First-principles data

With RPBE//rev-vdW-DF2, we obtain for the CHC/NiSi(010) adlayer (Ni/Si-terminated substrate, axes b < a < c) (lateral cell area: 1.16 nm²) (remark: not checked against measurements; the surface itself rearranges) an average formation energy per adsorbate with respect to CH₄ and H₂ gases, 10.4 adsorbates/nm² of 4.27 eV.
With optB88-vdW//rev-vdW-DF2, we obtain for atomic N adlayer on Si-terminated CoSi₂(111) (lateral cell area: 1.12 nm²) (remark: not checked against measurements; the surface itself rearranges; may be far too high, as forms that rebuild the surface were set aside) an average formation energy per adsorbed species at 13.5 per square nanometre, relative to N₂ in the gas phase of -0.36 eV.
Calculations on an adlayer of atomic Cl on Si-terminated HfSi(210) (axes b < c < a) (1.07 nm² cell) with r2SCAN+rVV10//rev-vdW-DF2 (remark: not checked against measurements; at best metastable in rev-vdW-DF2) yield an average formation energy per adsorbed species at 11.2 per square nanometre, relative to Cl₂ in the gas phase of -1.93 eV and an average formation energy per adsorbed species at 12.2 per square nanometre, relative to Cl₂ in the gas phase of -1.80 eV.
With r2SCAN+rVV10//rev-vdW-DF2, we obtain for an adlayer of Cp on Si-terminated ZrSi2(021) (axes c < a < b) (1.53 nm² cell) (remark: not checked against measurements; at best metastable in rev-vdW-DF2; a forced packing, past saturation) an average formation energy per adsorbate with respect to CH₄ and H₂ gases, 6.6 adsorbates/nm² of 7.21 eV.
With optB88-vdW//rev-vdW-DF2, we obtain for an adlayer of atomic O on Al-terminated γ-TiAl(110) (1.37 nm² cell) (remark: not checked against measurements; the surface itself rearranges; may be far too high, as forms that rebuild the surface were set aside) an average formation energy per adsorbed species at 19.0 per square nanometre, relative to O₂ in the gas phase of -4.81 eV.
Calculations on acetylacetonate adsorbed on Mo(321) (1.11 nm² cell, acac: acetylacetonate) with rev-vdW-DF2 (remark: not checked against measurements; a forced packing, past saturation) yield an E_f/adsorbate (mean) at 4.5 per nm², gas references CH₄, H₂O and H₂ of 3.40 eV.
With RPBE//rev-vdW-DF2, we obtain for SiCl-covered Si-terminated Mo₅Si₃(110) (lateral cell area: 1.01 nm²) (remark: not checked against measurements) an E_f/adsorbate (mean) at 8.0 per nm², gas references SiH₄, HCl and H₂ of -0.68 eV and an E_f/adsorbate (mean) at 9.0 per nm², gas references SiH₄, HCl and H₂ of -0.48 eV.
With rev-vdW-DF2, we obtain for IrSi(011) (Si termination, axes b < a < c) with a CH adlayer (lateral cell area: 1.57 nm²) (remark: not checked against measurements) an average formation energy per adsorbate with respect to CH₄ and H₂ gases, 0.6 adsorbates/nm² of 1.84 eV.